Calculated properties

GGA-PBEsol run on SnIn3Au10Co2 [Cm] finished: average bond length from In to its 12 closest atoms = 2.900 Å, average bond length from Sn to its 12 closest atoms = 2.909 Å
r²SCAN run on GaInCu6Au8 [Cmmm] (remark: doubtful: the cells may differ in a second way, such as a distortion that only some of them made, so their differences needn't come from the stated change) finished: average bond length from In to its 12 closest atoms = 2.873 Å, average bond length from Ga to its 12 closest atoms = 2.810 Å
GGA-PBEsol run on In2AlGa3Zn2 [C2/m] finished: average bond length from In to its 12 closest atoms = 2.975 Å
r²SCAN run on Mg6In2Ga [Immm] finished: average bond length from In to its 12 closest atoms = 3.137 Å
r²SCAN run on In2AlNi5 [Cmmm] finished: average bond length from In to its 12 closest atoms = 2.672 Å
r²SCAN run on GaIn3Hf8C4 [Imm2] finished: average bond length from In to its 12 closest atoms = 3.203 Å